We ran vdW-DF-cx on tetragonal LaRhNiSnAs(100) [#129] (8.6 Å film) and found that its theoretical band gap is 0.00 eV.

We ran HSE06 on monoclinic Y4N2S2Se(010) [#12] (7.6 Å film) and found that its theoretical smallest direct gap is 2.625 eV.

When monoclinic MnCu2Zn6(001) [#12] (11.3 Å film) is calculated with PBEsol (remark: not the ground state), the density of states within about 0.2 eV of the Fermi level is 0.466 states/eV per atom and the largest spin moment on one atom is 3.111 μB.

We ran HSE06 on neutral V_Ti (site 2 of 2) in monoclinic WTi3O8 [#12] (36-atom cell) and found that its density of states within about 0.4 eV of the Fermi level is 0.111 states/eV per atom, its spin polarisation near the Fermi level is 53.81 %, its net spin moment of the cell is 2 μB and its largest spin moment on one atom is 0.376 μB.

When HgZn3SSe3 [Cm] is calculated with EV93, the mean electron effective mass is 0.12 m_e.

We ran SOGGA on Pt_Ru (site 4 of 4) in tetragonal ordered Ta0.75Nb0.25Ru [#123] (12.5% Pt) and found that its density of states within about 0.4 eV of the Fermi level is 0.839 states/eV per atom.

We ran SCAN+rVV10 on BaCo2Ge2 [I4/mmm] and found that its density of states within about 0.4 eV of the Fermi level is 0.443 states/eV per atom.

When monoclinic MnFe3Co [#8] is calculated with PBEsol, the shortest distance between two atoms is 2.406 Å.

When neutral N_i in cubic MgHfPtZn [#216] (32-atom cell) is calculated with r2SCAN, the largest shift of a host atom is 0.411 Å.

When the (10-10) surface of Y2RuFe3 [P63/mmc] (8.7 Å film) is calculated with PET-OMat-S (machine-learned potential), the surface energy is 1.22 J/m2.

We ran PBEsol on Sb substituting for Se in Cd5Se2Te3 [Cm] (1 in 6) and found that its substitution energy is 1.92 eV.

When tetragonal La3GaO(110) [#123] (8.0 Å film) is calculated with r2SCAN, the density of states within about 0.2 eV of the Fermi level is 0.699 states/eV per atom.

When ZrTaV2Ge2 [P4mm] is calculated with rVV10, the density of states within about 0.4 eV of the Fermi level is 0.508 states/eV per atom.

We ran HSE06 on tetragonal FePt2(001) [#141] (23.0 Å film) (remark: doubtful: the cells may be in different spin or electronic states, so their differences needn't come from the stated change) and found that its work function is 4.96 eV.

When Al_Zn (next to 4 S) in rhombohedral Mg2Zn2S3Se [#160] (1 in 8) is calculated with HSE06, the theoretical widest gap near the Fermi level is 2.670 eV and the theoretical gap between filled and empty levels is 0.000 eV.

When NiAgCu2In2 [P3m1] is calculated with PBEsol, the formation energy is -0.01 eV/atom.